RhCuTe4 in P2/m, -1.6% uniaxial strain along [100]
functional: SevenNet-l3i5 (machine-learned potential)
cell volume per atom: 25.1 A^3/atom

Cd2Zn2S3Se in R3m
functional: PET-OMat-S+D3(BJ) (machine-learned potential)
cell volume per atom: 23.1 A^3/atom